| Compound | Space group | System | Theory | Remark | Surface energy [J/m²] |
|---|---|---|---|---|---|
| (110)-oriented Ti₃NbFe₂ surface | P4/mmm | 10.4 Å thick | MACE-MPA-0 (machine-learned potential) | - | 2.06 |
| (010)-oriented LaBiO₂Se surface | P2₁/m | 6.1 Å thick | PBEsol+D3 | doubtful: it includes the strain energy of another functional's geometry | 1.00 |
| (101̄0)-oriented MgCuP surface | P6₃mc | 10.2 Å thick | AM05 | doubtful: it includes the strain energy of another functional's geometry | 1.07 |
| (101̄1)-oriented Nb₇Rh₆ surface | R3̄m | 13.3 Å thick | r²SCAN | - | 2.62 |
| (101̄0)-oriented Sc₂BiSe surface | R3̄m | 6.9 Å thick | vdW-DF3-opt1 | doubtful: it includes the strain energy of another functional's geometry | 0.88 |
| LaCuGa3 | I4mm | (100) surface, 4.2 Å film | GGA-PBEsol | - | 1.22 |
| (100)-oriented IrIn₃ surface | Pnma | 11.2 Å thick | r2SCAN+D3(BJ)-ATM | - | 1.25 |
| (001)-oriented Sr₄IrPd surface | C2/c | 12.8 Å thick | MS-B86bl | doubtful: it includes the strain energy of another functional's geometry | 0.33 |
| Ti5S4 | I4/m | (110) surface, 13.2 Å film | MS1 | doubtful: it includes the strain energy of another functional's geometry | 0.63 |
| (100)-oriented CaNiAsN surface | P4/nmm | 3.7 Å thick | GGA-PBEsol | - | 1.07 |
| (010)-oriented Sc₃TaNb₂C₆ surface | C2/m | 9.5 Å thick | PET-MAD-S 1.6 (machine-learned potential) | - | 3.09 |
| (110)-oriented Hf₃Cu surface | P4/mmm | 6.6 Å thick | r²SCAN | - | 1.93 |
| (100)-oriented Au₄Ag₇Sb surface | C2/m | 13.0 Å thick | PET-OMAD-S (machine-learned potential) | - | 1.15 |
| Hf3Mn2Ir | P4/mmm | (101) surface, 12.0 Å film | PET-OMat-S (machine-learned potential) | - | 2.17 |
| (100)-oriented MgScHf surface | P4/nmm | 7.9 Å thick | WC | doubtful: it includes the strain energy of another functional's geometry | 1.58 |
| AuAl | P4/nmm | (100) surface, 10.6 Å film | rMS-RPBEl | doubtful: it includes the strain energy of another functional's geometry | 1.10 |